First-principles data

We ran HSE06+SOC on mobile electrons in Sr₃SiO in Pnma, No. 62 and found that its highest power factor normalised by the relaxation time at 300 K is 4.3 ×10¹⁰ W/(m K² s), its highest power factor normalised by the relaxation time at 600 K is 13 ×10¹⁰ W/(m K² s) and its highest power factor normalised by the relaxation time at 900 K is 22 ×10¹⁰ W/(m K² s).